DFT results

gaseous Cr(C6H6)(CO)2, name: (benzene)dicarbonylchromium; PBE0-D3(BJ)//ωB97X-D3(BJ) (remark: a ground state's spin is unsure); singlet–triplet splitting ΔE_ST (singlet minus triplet, no ZPE) 0.23 eV
Al(iPr-amd)I adsorbed on Al-terminated Ni2Al3(10-11), iPr-amd: N,N'-diisopropylacetamidinate; optB88-vdW//rev-vdW-DF2 (remark: the same calculation in rev-vdW-DF2 missed its lab check; some starts fell apart, so it may be short-lived); E_form (ref. Al(s), CH₄(g), NH₃(g), HI(g), H₂(g)) 2.13 eV
amorphous In-Ga-Zn oxide (In:Ga:Zn = 2:1:3), O atom (bonded to 2 In and 1 Ga; 2.79 Å from the defect) at interstitial H (charge +1; as a hydroxyl; nearest metals Zn at 2.4 Å, Ga at 2.4 Å, In at 2.4 Å, Zn at 2.6 Å and In at 2.7 Å); HSE06 on r2SCAN geometries (remark: such values missed their lab check; a learned potential made the glass; includes a lasting rearrangement of the glass; the sign means little, as η is near 1); ¹⁷O QCC (C_Q) 5.29 MHz
an O vacancy in amorphous In-Hf-Zn oxide (In:Hf:Zn = 3:1:2), mean over sites; DD-PBE0 (remark: a learned potential made the glass; not checked against measurements; some of its traps are shallow in r2SCAN, and may ionise in a larger cell; leaves out sites that trap nothing; at some sites another trap is over 1 eV lower); charge-state transition level (2+/0) under the CBM 0.01 eV; +2/0 defect level depth below the conduction band edge (positive = below E_C), after any hop to a lower-energy site in each charge state -0.08 eV; (+2/0) level depth below E_C, both charge states fixed at one site 0.42 eV
GeO₂ glass, one triplet O2 molecule, deepest energy well in a single cell, centered 2.96 Å from the closest atom of the undisturbed matrix, with a closest O–O contact of 2.95 Å; rev-vdW-DF2 on r2SCAN+rVV10 geometries (remark: not checked against measurements; a learned potential made the glass; the search can miss sites where the gas takes an electron or reacts); dissolution energy (referenced to the free gas, negative if favorable) -0.21 eV
alpha-Al₂O₃ [R-3c], carbon dopant on an aluminum site neighboring a magnesium dopant on an aluminum site, charge +1, spin 1/2, about C1 symmetry, nucleus: O with 3 Al at 1.77 to 1.87 Å, 2.61 Å from the atom with the most spin; HSE; l = 1 component of the spin population in the atom's PAW sphere 0.028 electrons
fragmentation of surface-bound Mo(NH₂)(PF₃)₃ into surface-bound Mo(PF₃)₃ and NH₂ on the (001) face of beta-Mo₂N terminated by molybdenum and nitrogen; optB88-vdW//rev-vdW-DF2 (remark: this method puts whole depositions too far uphill); reaction energy with each species adsorbed separately 0.63 eV
amorphous 5:1:6 indium-gallium-zinc oxide, Zn atom (neighbours O at 1.93, 1.93 and 1.95 Å; H at 1.68 Å; nearest metal In at 3.15 Å; 1.68 Å from the defect) at interstitial H (charge -1; as H on metal; nearest metals Zn at 1.7 Å, In at 1.9 Å, Zn at 2.2 Å, Zn at 3.3 Å and In at 3.5 Å); r²SCAN (remark: not checked against measurements; a learned potential made the glass; usually not the lowest form at this charge; without the cell's charged background, about 0.2 eV higher per unit of positive charge; with the core hole its sign may differ); initial-state Zn 1s core-level shift (CLS) from the mean Zn binding energy in the defect-free film 0.17 eV; ΔE_B(Zn 1s, initial state) with respect to the same site in the defect-free cell 0.17 eV
amorphous 1:1:4 indium-gallium-zinc oxide, Zn atom (neighbours O at 1.94, 2.00 and 2.01 Å; H at 1.57 Å; nearest metal Zn at 2.85 Å; 1.57 Å from the defect) at an O vacancy with one H 3.6 Å away (charge -1; as H on metal; the missing O was bonded to 2 In and 2 Zn; the metals nearest to the vacant site are In at 1.8 Å, In at 2.1 Å, Zn at 2.3 Å, Zn at 2.4 Å and In at 3.5 Å); r2SCAN ΔSCF (remark: not checked against measurements; a learned potential made the glass; it may ionize in a larger cell; metals trap two of the electrons, and in HSE06 such forms are almost never as stable as charge +1; without the cell's charged background, about 0.2 eV higher per unit of positive charge); Zn 2p binding energy relative to the average for zinc in the defect-free film 0.04 eV
a bilayer of WSiGeN4 (N-Ge-N-W-N-Si-N from the bottom) on WSi2N4 sliding from AbBcBbA BaAcAaB to AbBcBbA CbBaBbC stacking, sites lettered from the bottom, anions in capitals, strained to a common lattice; r2SCAN+rVV10 (remark: not checked against measurements); interlayer binding energy (in AbBcBbA BaAcAaB stacking) 30.00 meV/Å²; sliding barrier (out of AbBcBbA BaAcAaB stacking) 40.94 meV per unit cell; sliding barrier per area (out of AbBcBbA BaAcAaB stacking) 5.548 meV/Å²; sliding barrier (out of AbBcBbA CbBaBbC stacking) 1.30 meV per unit cell; peak interlayer shear stress (out of AbBcBbA BaAcAaB stacking) 1185 MPa
Ge(110):H (1 H per top Ge), etch step (*Ge)(*GeH)2GeH + HBr(g) → (*GeH)2GeHBr + *GeH (HBr breaking the Ge-Ge back bond), 1.36 nm² surface cell; transition-state theory on rev-vdW-DF2//r2SCAN+rVV10 (remark: r2SCAN+rVV10 missed its lab check on barriers); log10 of the elementary-step rate per free surface site in s⁻¹ from the gas at p = 1 Torr and T = 25 °C -23.9; log10 of the elementary-step rate per free surface site in s⁻¹ from the gas at p = 1 Torr and T = 250 °C -12.3; log10 of the elementary-step rate per free surface site in s⁻¹ from the gas at p = 1 Torr and T = 600 °C -5.9; log10 of the rate constant in s⁻¹ for reaction from the adsorbed state at 25 °C -17.2; log10 of the rate constant in s⁻¹ for reaction from the adsorbed state at 250 °C -4.5
reaction of Si(OH)₂(CH₃)(OSiH₃) with H₂O₂ in water to give Si(OH)₂(OCH₃)(OSiH₃) and H₂O, pure water as a continuum only, non-dissociated solutes at 1 mol/L; ωB97M-V/C-PCM//B3LYP-D4 (remark: checked against only a few measurements); ΔG_rxn at 25 °C -328.5 kJ/mol
antipolar o-ZrO₂ (001) film (Pbca, freestanding, 6 cation layers thick), indices based on a 10.1 × 5.3 × 5.1 Å cell, adsorbate-free, 1 Ti on the Zr sublattice per 53 Å² cell, dopants at surface cation sites; r2SCAN+rVV10 (remark: not checked against measurements); effective coordination number averaged over Ti sites 4.3; average Ti bond length 1.891 Å; mean Ti Bader charge 2.24 e; change in bond vectors far from the dopant atoms (mean) 0.00 Å
aqueous cleavage of the Ge-O bond of GeH2(GeH3)-OH (a cluster model of germanium) by OH⁻, explicit solvation by 3 further H2O, 1 mol dm⁻³ etchant, by an associative mechanism; r2SCAN-D4/SMD//B3LYP-D4 (remark: this method missed its lab check); ΔG_RC relative to isolated reactants (T = 25 °C) 8.2 kJ/mol; Gibbs energy of activation for TS1 measured from the separated reactants (Ge-O formation and H transfer, 25 °C) 33.8 kJ/mol; free energy ΔG of the reaction intermediate referenced to infinitely separated reactants (adduct, 25 °C) 29.8 kJ/mol; G(TS2) − G(separated reactants) for Ge–O bond breaking with H transfer at 25 °C 34.9 kJ/mol; free energy of the product complex with respect to the isolated reactants at 25 °C 8.3 kJ/mol
α-quartz SiO2 [P3221], P on Si's site next to S on O's site, in its lowest form at each charge; DD-r2SCAN (remark: the pair may not be bound; not checked against measurements); charge-state transition level (2+/+) referenced to the VBM 1.67 eV; pressure coefficient of the (+2/+1) transition level relative to the valence band maximum 58 meV/GPa; pressure coefficient of the (+2/+1) transition level relative to the conduction band, as depth below the CBM 71 meV/GPa
zinc blende GaP, vacancy on the gallium sublattice neighboring interstitial hydrogen, net charge -1, electron spin 1/2, roughly Cs local symmetry; r2SCAN on HSE06 geometries; total net spin on gallium atoms 0.07 electrons; total net spin on hydrogen atoms 0.02 electrons; total net spin on phosphorus atoms 0.91 electrons
oxygen interstitial near the heterointerface of an amorphous Al₂O₃ film on amorphous InGa₃Zn₂O₈, 0.8 Å inward from interface 1 in amorphous InGa₃Zn₂O₈, bonded to 1 O + 1 Zn at q = +1 and to 1 Al + 1 Ga + 1 Zn at q = -2; r²SCAN (remark: one site in one model; a metastable level in HSE06; the glass itself may hold the carrier; includes a wider rearrangement of the stack; the defect moves or rebonds away from this site; not converged with the cell's size; its depth differs with its charge; the same calculation in HSE06 missed its lab check); ε(-1/-2) − E_VBM, a-InGa₃Zn₂O₈ 0.64 eV
LaCl₂⁻ + NiPr₂ channel of dissociative attachment to LaCl₂(NiPr₂) in the gas phase; B2GP-PLYP-D3(BJ)//ωB97X-D3(BJ) (remark: not checked against measurements); thermochemical reaction threshold ΔE(0 K) 2.61 eV
amorphous 10:1:1 indium-gallium-zinc oxide, H atom (neighbours In at 1.95 Å (which has 4 O), In at 2.02 Å (4 O); nearest O at 2.72 and 2.80 Å) at an O vacancy holding one H (charge +1; as H on metal; the missing O was bonded to 4 In; nearest metals In at 2.1 Å, In at 2.1 Å, In at 2.5 Å, In at 2.9 Å and Zn at 3.7 Å); LAK on r2SCAN geometries (remark: such values missed their lab check, which had only other elements; a learned potential made the glass); ²H QCC (C_Q) 0.042 MHz; electric-field-gradient (EFG) asymmetry η 0.52
Bi at the coincidence interface of Mo(110) with bcc Ta(110), substituting on the most open Mo site, one solute atom per 0.63 nm², matched at 9:8 surface cells, rotated by 19.5°, Ta strained by 1.1% and 1.1%; r²SCAN (remark: not checked against measurements; an idealized interface, with no sites tried inside the Ta; an atom of the conductor has entered the other material); segregation energy relative to a substitutional site in bulk Mo (negative = favorable segregation) -0.30 eV
amorphous In-Zn mixed oxide with a molar In-to-Zn ratio of 2:1, Zn atom (bonded to 4 O at 1.94 to 2.01 Å), quenched structure 3, no defects; LAK on r2SCAN geometries (remark: such values missed their lab check; a learned potential made the glass); nuclear quadrupole coupling constant C_Q of ⁶⁷Zn 7.6 MHz
the reaction Ru(C2H5)Cp(CO)2(g) + 14 H2O(g) → Ru(s) + 7 CO2(g) + 2 CO(g) + 19 H2(g); rev-vdW-DF2 (remark: this method missed its lab check, putting depositions too far uphill); ΔE_el for the reaction 8.19 eV; ΔG_rxn (200 °C, each gas at 1 bar) -2.12 eV; ΔG_rxn (300 °C, each gas at 1 bar) -3.55 eV; ΔG_rxn (400 °C, each gas at 1 bar) -5.02 eV
regular Si-O bond near the interface of SiO2 on relaxed Si0.25Ge0.75(001), 2.1 Å into the amorphous SiO2 from interface 1, total charge 0, reaction: among the atoms of Si-O + H2, a step that breaks Si-O and H-H and forms Si-H and O-H; HISS (remark: one path at one site in one model; a more direct path may be much lower; not checked against measurements); ΔE_TS vs. neutral site + H₂(g) 3.24 eV
a-HfO₂ functionalized with OH at 6.7 groups/nm², C atom (in C9H17N2Zr; bonded to 3 H and N; C-N 1.46 Å; one of 3 alike) of the adsorbed product of the step O-H* + ZrCp(NMe2)3 → O-Zr(C5H5)(NMe2)2* + HNMe2, θ = 0.84 nm⁻²; r2SCAN ΔSCF on r2SCAN+rVV10 geometries (remark: not checked against measurements; one small patch, and a learned potential made the glass; the product may have lower forms); C 1s BE shift vs. C bonded to 3 H and N in ZrCp(NMe2)3(g) -1.14 eV; initial-state part of the C 1s shift (relative to C bonded to 3 H and N in gaseous ZrCp(NMe2)3) -0.05 eV; C 1s CLS, final-state part, vs. C bonded to 3 H and N in ZrCp(NMe2)3(g) -1.09 eV
hexagonal La₂O₃, scandium dopant on a lanthanum site, charge +1, spin 1/2, about Cs symmetry, nucleus: O with 4 La at 2.38 to 2.46 Å, 3.0 Å from the atom with the most spin, mean of 2 alike; PBEsol on HSE06 geometries; isotropic ¹⁷O hyperfine constant A_iso -2.00 MHz; axial component of the ¹⁷O hyperfine tensor, (A∥ − A_iso)/2 -6.91 MHz; ¹⁷O NQCC -1.04 MHz; net spin within the atom's Voronoi cell 0.044 electrons
bare Rh(111), ordered monolayer of the carboxylic acid C8H8O2 (R-COOH → RCOO* + ½ H2, R = benzyl), 4.02 molecules per nm², 2 per cell; rev-vdW-DF2; ⟨N_bonds⟩ (molecule–surface) 2 per molecule; bond length ⟨r(O_mol–Rh_surf)⟩ 2.08 Å
reaction ZrCpCl* → Zr(Cp)* + Cl* on Si-terminated ZrSi2(021) (axes c < a < b); harmonic transition-state theory on RPBE//rev-vdW-DF2; base-10 logarithm of the forward reaction rate constant in s⁻¹ at 200 °C 8.0; base-10 logarithm of the forward reaction rate constant in s⁻¹ at 300 °C 8.9; base-10 logarithm of the forward reaction rate constant in s⁻¹ at 400 °C 9.5; log10 of the reverse rate constant in s⁻¹ at 300 °C, per site at unit coverages 6.5
one Pb adatom on free-standing monolayer 1H-MoS₂ with three vacant S columns around one ring; r2SCAN+rVV10 (remark: not checked against measurements; leaving the opening costs more); permeation barrier across the sheet, referenced to the landing site 2.74 eV
W substituting for Cu at the (211) twin boundary in θ-CuAl2, substituting for Cu 2.8 Å from the boundary plane, one solute atom per 0.74 nm²; r²SCAN (remark: not checked against measurements); segregation energy from substitutional solution in the CuAl₂ bulk (negative when the solute is bound) -0.33 eV
reaction Mo(N(CH3)2)4* + H* → Mo(N(CH3)2)3* + HN(CH3)2* on Si-terminated hexagonal MoSi2(10-11); harmonic transition-state theory on rev-vdW-DF2 (remark: this method missed its lab check on barriers; only an estimate, as no saddle converged; further bonds break past the saddle); log10 of the forward rate constant in site⁻¹ s⁻¹ at 200 °C and unit coverages 5.1; log10 of the forward rate constant in site⁻¹ s⁻¹ at 300 °C and unit coverages 6.9; log10 of the forward rate constant in site⁻¹ s⁻¹ at 400 °C and unit coverages 8.2; log10 of the reverse rate constant in s⁻¹ at 300 °C, per site at unit coverages -4.5
third intermediate in the aqueous cleavage of the Si-N bond of Si(OH)3-NHSiH3 (a cluster model of silicon nitride) by F⁻, 4 further explicit waters, etchant at 1 mol/L, associative path; at this point: adduct; B3LYP-D4/C-PCM; Si–N(leaving group) distance 2.089 Å; new Si–F bond length 1.720 Å; angle subtended at the central atom by the added group and the leaving group 171 degrees
bare zinc-blende ZnS(110), recoil ejection of S from the surface, kick along the outward normal to the S atom, which has 4 S-Zn bonds to the surface and lies 2.05 Å below the highest atom, 1.22 nm² cell at 0 K, one trajectory after a recoil of 10.14 eV; r2SCAN molecular dynamics; local magnetic moment in the atomic spheres of the S at 7.01 fs 0.00 μB; local magnetic moment in the atomic spheres of the S at 14.68 fs 0.00 μB; local magnetic moment in the atomic spheres of the S at 23.01 fs 0.00 μB; local magnetic moment in the atomic spheres of the S at 32.09 fs 0.00 μB; local magnetic moment in the atomic spheres of the S at 43.26 fs 0.63 μB; local magnetic moment in the atomic spheres of the S at 56.77 fs 0.72 μB